DFT results

rev-vdW-DF2//r2SCAN+rVV10 predicts that the reaction 1/2 O2(g) → O(surface) on Cl-passivated Ge(111), one Cl per top Ge, with 2.4 nm⁻² O added by adsorption (A = 1.25 nm² per surface cell) (remark: r2SCAN+rVV10 missed its lab check on metals; a rebuilt layer, which a real surface needn't reach) has an integral reaction energy at this coverage, averaged from zero coverage of -1.84 eV and an average ΔE of reaction over the coverage range from 1.6 per nm² to the present coverage of -1.98 eV.